Nb<sub>4</sub>N<sub>3</sub> in I4/mmm
functional: DFT (r2SCAN)
clamped-ion bulk modulus under uniform strain: 301 GPa